Computed values

r2SCAN meta-GGA gives BeCN2 in No. 36 (non-spin-polarized) a formation energy of -0.60 eV per atom.
r2SCAN meta-GGA gives the scandium protactinium fluoride ScPaF8 in No. 112 a formation energy of -4.09 eV per atom.